Simulation summary

Nb5MoN6 in P-6m2, -2% biaxial strain in the (0001) plane by DFT-LDA → strain along the (0001) plane normal 1.251 %
Ni4In7Sb in R3m, +1.2% biaxial strain in the (0001) plane by GGA-PBE → strain along the (0001) plane normal -1.198 %
InGa3O6 in R3, (0001) in-plane biaxial strain of -1.5% by DFT-LDA → strain along the (0001) plane normal 1.330 %
Ti2SiGe in P-6m2, (0001) in-plane biaxial strain of -1.6% by GGA-PBEsol → strain along the (0001) plane normal 1.874 %
trilithium nitride (Li3N) in P6/mmm, (0001) in-plane biaxial strain of -1% by GGA-PBEsol → strain along the (0001) plane normal 0.095 %
YSc2N3 in P-3m1, -0.8% biaxial strain in the (0001) plane by GGA-PBE → strain along the (0001) plane normal 0.354 %
Zr3CN2 in P-3m1, (0001) in-plane biaxial strain of +1% by GGA-PBEsol → strain along the (0001) plane normal -0.667 %
InSc2N3 in P-3m1, +1.6% biaxial strain in the (0001) plane by GGA-PBE → strain along the (0001) plane normal -0.780 %
CdZn5S6 in P3m1, (0001) in-plane biaxial strain of +1.5% by GGA-PBEsol → strain along the (0001) plane normal -0.962 %
ScAlN2 in R-3m, (0001) in-plane biaxial strain of -1% by DFT-LDA → strain along the (0001) plane normal 0.372 %
delafossite AgTaN2 in R-3m, (0001) in-plane biaxial strain of +2% by r²SCAN → strain along the (0001) plane normal -0.926 %
In3GaSe3S in P3m1, (0001) in-plane biaxial strain of -0.75% by PBE+D3(BJ) → strain along the (0001) plane normal 0.456 %
Ni3SnPbS2 in R-3m, (0001) in-plane biaxial strain of +3% by GGA-PBE → strain along the (0001) plane normal -3.081 %
NbMoN2 in P-3m1, (0001) in-plane biaxial strain of +0.8% by GGA-PBE → strain along the (0001) plane normal -0.369 %
LuRuB in P-62m, +1% biaxial strain in the (0001) plane by GGA-PBEsol → strain along the (0001) plane normal -0.993 %
Ge5SiN8 in R-3m, (0001) in-plane biaxial strain of -3% by GGA-PBE → strain along the (0001) plane normal 0.892 %